Simulation summary

Q: What does GGA-PBEsol give for MnP-type iron monophosphide (+3% biaxial strain in the (010) plane) (remark: doubtful)?
A: The mean density of states in a window of roughly ±0.2 eV centred on E<sub>F</sub> is 0.193 states/eV per atom.